Crystal & Space group & Case & Functional & Result & experiment \\
\hline
Ga2NAs & P3m1 & - & PBEsol & lattice constant a 3.570 Å; lattice constant c 6.025 Å; density 5.701 g/cm³; mean distance to the nearest neighbour 2.090 Å & - \\
Au2CuInSn4 & P2/m & +2.25% uniaxial strain along [100] & r2SCAN & lattice constant a 5.631 Å; lattice constant b 4.307 Å; lattice constant c 7.900 Å; density 9.157 g/cm³; mean distance to the nearest neighbour 2.766 Å; shortest distance from In to its first shell of neighbours 2.815 Å & - \\
LaNi3 & R-3m & +0.5% biaxial strain in the (0001) plane & PBEsol & lattice constant a 4.991 Å; lattice constant c 24.52 Å; density 8.896 g/cm³; mean distance to the nearest neighbour 2.554 Å; shortest distance from La to its first shell of neighbours 2.866 Å; longest distance from La to its first shell of neighbours 3.393 Å & unstrained LaNi3 (hexagonal, R-3m): a = 5.083, c = 25.09 Å \\
magnesium & Fm-3m & - & PBEsol & lattice constant a 4.491 Å; density 1.782 g/cm³; mean distance to the nearest neighbour 3.176 Å & Mg (hcp, P63/mmc): density = 1.737 g/cm³ (291 K, 99.9% Mg, X-ray diffraction) \\
Cs2AgAuI3Cl3 & Fmm2 & - & PBE & lattice constant a 11.29 Å; lattice constant b 12.54 Å; lattice constant c 11.17 Å; density 4.446 g/cm³; mean distance to the nearest neighbour 2.804 Å & - \\
ordered FeSn0.5Si0.5 & P-6m2 & at 6 GPa & PBEsol & lattice constant a 5.054 Å; lattice constant c 7.678 Å; density 7.580 g/cm³; mean distance to the nearest neighbour 2.384 Å; shortest distance from Fe to its first shell of neighbours 2.318 Å; longest distance from Fe to its first shell of neighbours 2.587 Å & - \\
LuEuGa2 & Pbcm & - & PBE+U & lattice constant a 5.825 Å; lattice constant b 11.62 Å; lattice constant c 5.647 Å & - \\
TaNbNi2Al4 & Cm & - & PBEsol & lattice constant a 8.925 Å; lattice constant b 3.764 Å; lattice constant c 7.571 Å; density 7.189 g/cm³; mean distance to the nearest neighbour 2.646 Å; β of the conventional cell 115.0 ° & - \\